Computed values

At the PBEsol level, a lone C ad-atom on Rh(111) shows a nearest-neighbor Rh distance at the lowest-energy site of 1.88 Å, an elevation above the unadsorbed surface's outermost atom at the energetically lowest site of 1.01 Å, a q$_{Bader}$ at the most stable adsorption site of -0.38 e, an abs(μ$_{spin}$) on the adatom (Hirshfeld, lowest site) of 0.00 Bohr magnetons and an energy in the hcp hollow less that in the fcc hollow of -0.245 eV.